When cubic ZrN (monocrystalline with (111) top facet, current flow in the plane of that facet and normal to [10-1], zero surface specularity) is calculated with r2SCAN + a Boltzmann size-effect model (remark: not checked against measurements; its bulk resistivity comes from a calculation that missed its lab check; the phonons aren't converged), the thin-film resistivity at 295 K and 5 nm thickness is 21.3 μΩ-cm, the thin-film resistivity at 295 K and 10 nm thickness is 17.5 μΩ-cm and the thin-film resistivity at 295 K and 20 nm thickness is 15.7 μΩ-cm.

When TiCr2 (Fd-3m) ((001) top surface, current in that plane and perpendicular to [110], single crystal with fully diffuse surfaces) is calculated with r2SCAN + a Boltzmann size-effect model (remark: not checked against measurements; its bulk resistivity comes from a calculation that missed its lab check), the thin-film resistivity at 295 K and 5 nm thickness is 26.4 μΩ-cm, the thin-film resistivity at 295 K and 10 nm thickness is 20.7 μΩ-cm and the thin-film resistivity at 295 K and 20 nm thickness is 17.4 μΩ-cm.

We ran r2SCAN + a Boltzmann size-effect model on cubic ScNi2Ga (Fm-3m) ((111)-oriented single crystal, current direction [10-1], completely diffuse boundary scattering at the surfaces) (remark: not checked against measurements; its bulk resistivity comes from a calculation that missed its lab check) and found that its thin-film resistivity at 295 K and 5 nm thickness is 34.2 μΩ-cm, its thin-film resistivity at 295 K and 10 nm thickness is 27.5 μΩ-cm and its thin-film resistivity at 295 K and 20 nm thickness is 24.3 μΩ-cm.

When orthorhombic RuSb (Pnma) (orientation-averaged, single crystal, diffuse surface scattering (p = 0)) is calculated with r2SCAN+SOC + a Boltzmann size-effect model (remark: not checked against measurements; its bulk resistivity comes from a calculation that missed its lab check), the thin-film resistivity at 295 K and 5 nm thickness is 86.2 μΩ-cm, the thin-film resistivity at 295 K and 10 nm thickness is 78.7 μΩ-cm, the thin-film resistivity at 295 K and 20 nm thickness is 75.2 μΩ-cm and the thin-film resistivity at 295 K and 50 nm thickness is 73.2 μΩ-cm.

We ran r2SCAN+SOC + a Boltzmann size-effect model on Li2MgIn (Fm-3m) (averaged over orientations, single crystal with fully diffuse surfaces) (remark: not checked against measurements; its bulk resistivity comes from a calculation that missed its lab check) and found that its thin-film resistivity at 295 K and 5 nm thickness is 20.2 μΩ-cm, its thin-film resistivity at 295 K and 10 nm thickness is 14.8 μΩ-cm, its thin-film resistivity at 295 K and 20 nm thickness is 11.8 μΩ-cm and its thin-film resistivity at 295 K and 50 nm thickness is 10.1 μΩ-cm.

When cubic LiIrIn2 (Fm-3m) (monocrystalline with (111) top facet, current flow in the plane of that facet and normal to [10-1], zero surface specularity) is calculated with r2SCAN + a Boltzmann size-effect model (remark: not checked against measurements; its bulk resistivity comes from a calculation that missed its lab check), the thin-film resistivity at 295 K and 5 nm thickness is 18.5 μΩ-cm, the thin-film resistivity at 295 K and 10 nm thickness is 13.7 μΩ-cm and the thin-film resistivity at 295 K and 20 nm thickness is 11.2 μΩ-cm.

When Hf2PbC (P63/mmc) ((10-11) top surface, current along [-12-10], single crystal with fully diffuse surfaces) is calculated with r2SCAN + a Boltzmann size-effect model (remark: not checked against measurements; its bulk resistivity comes from a calculation that missed its lab check), the thin-film resistivity at 295 K and 5 nm thickness is 22.5 μΩ-cm, the thin-film resistivity at 295 K and 10 nm thickness is 17.5 μΩ-cm and the thin-film resistivity at 295 K and 20 nm thickness is 14.9 μΩ-cm.

When D022 HfGa3 (I4/mmm) (orientation-averaged, single crystal, diffuse surface scattering (p = 0)) is calculated with r2SCAN+SOC + a Boltzmann size-effect model (remark: not checked against measurements; its bulk resistivity comes from a calculation that missed its lab check), the thin-film resistivity at 295 K and 5 nm thickness is 25.5 μΩ-cm, the thin-film resistivity at 295 K and 10 nm thickness is 18.8 μΩ-cm, the thin-film resistivity at 295 K and 20 nm thickness is 15.2 μΩ-cm and the thin-film resistivity at 295 K and 50 nm thickness is 12.9 μΩ-cm.

We ran r2SCAN+SOC + a Boltzmann size-effect model on Nb (Im-3m) (averaged over orientations, single crystal with fully diffuse surfaces) (remark: the phonons aren't converged) and found that its thin-film resistivity at 295 K and 5 nm thickness is 23.5 μΩ-cm, its thin-film resistivity at 295 K and 10 nm thickness is 21.4 μΩ-cm, its thin-film resistivity at 295 K and 20 nm thickness is 20.4 μΩ-cm and its thin-film resistivity at 295 K and 50 nm thickness is 19.9 μΩ-cm.

When orthorhombic Rh2Si (Pnma) (orientation-averaged, single crystal, diffuse surface scattering (p = 0)) is calculated with r2SCAN+SOC + a Boltzmann size-effect model (remark: not checked against measurements; its bulk resistivity comes from a calculation that missed its lab check), the thin-film resistivity at 295 K and 5 nm thickness is 78.4 μΩ-cm, the thin-film resistivity at 295 K and 10 nm thickness is 70.1 μΩ-cm, the thin-film resistivity at 295 K and 20 nm thickness is 66.2 μΩ-cm and the thin-film resistivity at 295 K and 50 nm thickness is 64.0 μΩ-cm.

We ran r2SCAN + a Boltzmann size-effect model on Y2Rh3Ge (R-3m) ((10-11) top surface, current along [01-1-1], single crystal with fully diffuse surfaces) (remark: not checked against measurements; its bulk resistivity comes from a calculation that missed its lab check) and found that its thin-film resistivity at 295 K and 5 nm thickness is 38.8 μΩ-cm, its thin-film resistivity at 295 K and 10 nm thickness is 32.2 μΩ-cm and its thin-film resistivity at 295 K and 20 nm thickness is 28.8 μΩ-cm.

When tetragonal WSi2 (I4/mmm) ((101)-oriented single crystal, current direction [010], completely diffuse boundary scattering at the surfaces) is calculated with r2SCAN + a Boltzmann size-effect model (remark: not checked against measurements; its bulk resistivity comes from a calculation that missed its lab check), the thin-film resistivity at 295 K and 5 nm thickness is 60.8 μΩ-cm, the thin-film resistivity at 295 K and 10 nm thickness is 39.3 μΩ-cm and the thin-film resistivity at 295 K and 20 nm thickness is 26.9 μΩ-cm.

When rock salt LuS (orientation-averaged, single crystal, diffuse surface scattering (p = 0)) is calculated with r2SCAN+SOC + a Boltzmann size-effect model (remark: not checked against measurements; its bulk resistivity comes from a calculation that missed its lab check; the phonons aren't converged), the thin-film resistivity at 295 K and 5 nm thickness is 37.0 μΩ-cm, the thin-film resistivity at 295 K and 10 nm thickness is 32.1 μΩ-cm, the thin-film resistivity at 295 K and 20 nm thickness is 29.8 μΩ-cm and the thin-film resistivity at 295 K and 50 nm thickness is 28.6 μΩ-cm.

We ran r2SCAN+SOC + a Boltzmann size-effect model on half-Heusler MgCuSn (orientation-averaged, single crystal, diffuse surface scattering (p = 0)) (remark: not checked against measurements; its bulk resistivity comes from a calculation that missed its lab check) and found that its thin-film resistivity at 295 K and 5 nm thickness is 15.9 μΩ-cm, its thin-film resistivity at 295 K and 10 nm thickness is 11.2 μΩ-cm, its thin-film resistivity at 295 K and 20 nm thickness is 8.67 μΩ-cm and its thin-film resistivity at 295 K and 50 nm thickness is 7.05 μΩ-cm.

We ran r2SCAN + a Boltzmann size-effect model on MgCu4In (F-43m) ((110) top surface, current in that plane and perpendicular to [1-10], single crystal with fully diffuse surfaces) (remark: not checked against measurements; its bulk resistivity comes from a calculation that missed its lab check) and found that its thin-film resistivity at 295 K and 5 nm thickness is 20.2 μΩ-cm, its thin-film resistivity at 295 K and 10 nm thickness is 14.4 μΩ-cm and its thin-film resistivity at 295 K and 20 nm thickness is 11.4 μΩ-cm.

When tetragonal Mo5Si3 (orientation-averaged, single crystal, diffuse surface scattering (p = 0)) is calculated with RPBE + a Boltzmann size-effect model (remark: not checked against measurements; its bulk resistivity comes from a calculation that missed its lab check), the thin-film resistivity at 295 K and 5 nm thickness is 64.2 μΩ-cm, the thin-film resistivity at 295 K and 10 nm thickness is 55.9 μΩ-cm, the thin-film resistivity at 295 K and 20 nm thickness is 51.8 μΩ-cm and the thin-film resistivity at 295 K and 50 nm thickness is 49.6 μΩ-cm.

We ran r2SCAN + a Boltzmann size-effect model on C40 VSi2 (P6_222) ((10-11)-oriented single crystal, current direction [-12-10], completely diffuse boundary scattering at the surfaces) (remark: not checked against measurements; its bulk resistivity comes from a calculation that missed its lab check) and found that its thin-film resistivity at 295 K and 5 nm thickness is 87.5 μΩ-cm, its thin-film resistivity at 295 K and 10 nm thickness is 78.2 μΩ-cm and its thin-film resistivity at 295 K and 20 nm thickness is 73.7 μΩ-cm.

When tetragonal CaNiN (P4_2/mmc) (orientation-averaged, single crystal, diffuse surface scattering (p = 0)) is calculated with RPBE + a Boltzmann size-effect model (remark: not checked against measurements; its bulk resistivity comes from a calculation that missed its lab check), the thin-film resistivity at 295 K and 5 nm thickness is 216 μΩ-cm, the thin-film resistivity at 295 K and 10 nm thickness is 136 μΩ-cm, the thin-film resistivity at 295 K and 20 nm thickness is 91.6 μΩ-cm and the thin-film resistivity at 295 K and 50 nm thickness is 62.2 μΩ-cm.

When monoclinic Al8Mo3 (C2/m) (monocrystalline with (011) top facet, current flow in the plane of that facet and normal to [100], zero surface specularity) is calculated with r2SCAN + a Boltzmann size-effect model (remark: not checked against measurements; its bulk resistivity comes from a calculation that missed its lab check; it has a gap in HSE06, so may be no metal), the thin-film resistivity at 295 K and 5 nm thickness is 590 μΩ-cm, the thin-film resistivity at 295 K and 10 nm thickness is 415 μΩ-cm and the thin-film resistivity at 295 K and 20 nm thickness is 313 μΩ-cm.

We ran r2SCAN + a Boltzmann size-effect model on D022 Al3Hf (single-crystalline D0_22 phase, (111) top surface, in-plane current with I ⟂ [1-10], specularity parameter p = 0 at all surfaces) (remark: not checked against measurements; its bulk resistivity comes from a calculation that missed its lab check) and found that its thin-film resistivity at 295 K and 5 nm thickness is 24.3 μΩ-cm, its thin-film resistivity at 295 K and 10 nm thickness is 17.5 μΩ-cm and its thin-film resistivity at 295 K and 20 nm thickness is 13.7 μΩ-cm.

We ran PBEsol + a Boltzmann size-effect model on cubic Pd3In (Pm-3m) (orientation-averaged, single crystal, diffuse surface scattering (p = 0)) (remark: not checked against measurements; its bulk resistivity comes from a calculation that missed its lab check) and found that its thin-film resistivity at 295 K and 5 nm thickness is 20.5 μΩ-cm, its thin-film resistivity at 295 K and 10 nm thickness is 15.7 μΩ-cm, its thin-film resistivity at 295 K and 20 nm thickness is 13.0 μΩ-cm and its thin-film resistivity at 295 K and 50 nm thickness is 11.4 μΩ-cm.

We ran r2SCAN + a Boltzmann size-effect model on beta-WB (Cmcm) (monocrystalline with (011) top facet, current flow in the plane of that facet and normal to [100], zero surface specularity) (remark: not checked against measurements; its bulk resistivity comes from a calculation that missed its lab check) and found that its thin-film resistivity at 295 K and 5 nm thickness is 19.4 μΩ-cm, its thin-film resistivity at 295 K and 10 nm thickness is 15.8 μΩ-cm and its thin-film resistivity at 295 K and 20 nm thickness is 13.9 μΩ-cm.

When W5Si3 (I4/mcm) ((111) top surface, current in that plane and perpendicular to [10-1], single crystal with fully diffuse surfaces) is calculated with r2SCAN + a Boltzmann size-effect model (remark: not checked against measurements; its bulk resistivity comes from a calculation that missed its lab check), the thin-film resistivity at 295 K and 5 nm thickness is 60.7 μΩ-cm, the thin-film resistivity at 295 K and 10 nm thickness is 53.1 μΩ-cm and the thin-film resistivity at 295 K and 20 nm thickness is 49.4 μΩ-cm.

When tetragonal SrCu2Si2 (I4/mmm) (monocrystalline with (110) top facet, current flow in the plane of that facet and normal to [1-11], zero surface specularity) is calculated with r2SCAN + a Boltzmann size-effect model (remark: not checked against measurements; its bulk resistivity comes from a calculation that missed its lab check), the thin-film resistivity at 295 K and 5 nm thickness is 21.0 μΩ-cm, the thin-film resistivity at 295 K and 10 nm thickness is 15.8 μΩ-cm and the thin-film resistivity at 295 K and 20 nm thickness is 13.1 μΩ-cm.

We ran r2SCAN + a Boltzmann size-effect model on tetragonal ScCu2 (I4/mmm) (monocrystalline with (001) top facet, current flow in the plane of that facet and normal to [100], zero surface specularity) (remark: not checked against measurements; its bulk resistivity comes from a calculation that missed its lab check) and found that its thin-film resistivity at 295 K and 5 nm thickness is 20.0 μΩ-cm, its thin-film resistivity at 295 K and 10 nm thickness is 16.3 μΩ-cm and its thin-film resistivity at 295 K and 20 nm thickness is 14.1 μΩ-cm.

When Ru (orientation-averaged, single crystal, diffuse surface scattering (p = 0)) is calculated with r2SCAN+SOC + a Boltzmann size-effect model, the thin-film resistivity at 295 K and 5 nm thickness is 11.5 μΩ-cm, the thin-film resistivity at 295 K and 10 nm thickness is 9.10 μΩ-cm, the thin-film resistivity at 295 K and 20 nm thickness is 7.83 μΩ-cm and the thin-film resistivity at 295 K and 50 nm thickness is 7.07 μΩ-cm.

When orthorhombic Ru2Si (Pnma) (monocrystalline with (001) top facet, current flow in the plane of that facet and normal to [010], zero surface specularity) is calculated with r2SCAN + a Boltzmann size-effect model (remark: not checked against measurements; its bulk resistivity comes from a calculation that missed its lab check), the thin-film resistivity at 295 K and 5 nm thickness is 68.3 μΩ-cm, the thin-film resistivity at 295 K and 10 nm thickness is 62.6 μΩ-cm and the thin-film resistivity at 295 K and 20 nm thickness is 59.8 μΩ-cm.

We ran r2SCAN + a Boltzmann size-effect model on hcp Mg (monocrystalline with (11-20) top facet, current flow in the plane of that facet and normal to [0001], zero surface specularity) and found that its thin-film resistivity at 295 K and 5 nm thickness is 14.4 μΩ-cm, its thin-film resistivity at 295 K and 10 nm thickness is 9.77 μΩ-cm and its thin-film resistivity at 295 K and 20 nm thickness is 7.13 μΩ-cm.

When Pt2Si (I4/mmm) (averaged over orientations, single crystal with fully diffuse surfaces) is calculated with r2SCAN + a Boltzmann size-effect model (remark: not checked against measurements; its bulk resistivity comes from a calculation that missed its lab check), the thin-film resistivity at 295 K and 5 nm thickness is 16.6 μΩ-cm, the thin-film resistivity at 295 K and 10 nm thickness is 11.0 μΩ-cm, the thin-film resistivity at 295 K and 20 nm thickness is 7.84 μΩ-cm and the thin-film resistivity at 295 K and 50 nm thickness is 5.69 μΩ-cm.

When Ag (monocrystalline with (111) top facet, current flow in the plane of that facet and normal to [10-1], zero surface specularity) is calculated with r2SCAN + a Boltzmann size-effect model, the thin-film resistivity at 295 K and 5 nm thickness is 7.60 μΩ-cm, the thin-film resistivity at 295 K and 10 nm thickness is 4.92 μΩ-cm and the thin-film resistivity at 295 K and 20 nm thickness is 3.44 μΩ-cm.

We ran r2SCAN + a Boltzmann size-effect model on MoPt2-type VNi2 ((110)-oriented single crystal, current direction [1-10], completely diffuse boundary scattering at the surfaces) (remark: not checked against measurements; its bulk resistivity comes from a calculation that missed its lab check) and found that its thin-film resistivity at 295 K and 5 nm thickness is 18.9 μΩ-cm, its thin-film resistivity at 295 K and 10 nm thickness is 15.5 μΩ-cm and its thin-film resistivity at 295 K and 20 nm thickness is 13.8 μΩ-cm.

When L12 ZrIr3 (Pm-3m) ((111) top surface, current in that plane and perpendicular to [10-1], single crystal with fully diffuse surfaces) is calculated with r2SCAN + a Boltzmann size-effect model (remark: not checked against measurements; its bulk resistivity comes from a calculation that missed its lab check), the thin-film resistivity at 295 K and 5 nm thickness is 17.7 μΩ-cm, the thin-film resistivity at 295 K and 10 nm thickness is 13.6 μΩ-cm and the thin-film resistivity at 295 K and 20 nm thickness is 11.4 μΩ-cm.